Compound  Symmetry  Case  Method  Remark  ¹⁷O isotropic hyperfine coupling constant [MHz]  Anisotropic part b of the ¹⁷O hyperfine interaction (A∥ = a_iso + 2b) [MHz]
HfO2  Pca21  scandium atom occupying a hafnium lattice site neighboring a tantalum atom occupying a hafnium lattice site, charge +1, spin 1/2, about C1 symmetry, nucleus: O with 1 Sc at 2.15 Å and 2 Hf at 2.24 Å, with the most spin  r2SCAN on HSE06 geometries  the electron may be partly the host's own; in a test radical the isotropic part was over 25% off the all-electron value  -87.3  -108
monoclinic ZrO2  P21/c  germanium atom occupying a zirconium lattice site neighboring a niobium atom occupying a zirconium lattice site, charge 0, spin 1/2, about C1 symmetry, nucleus: O with 1 Ge at 1.84 Å and 2 Zr at 2.12 to 2.16 Å, 1.84 Å from the atom with the most spin  r2SCAN on HSE06 geometries  this charge is never the stable one; in a test radical the isotropic part was over 25% off the all-electron value  -66.9  -13.2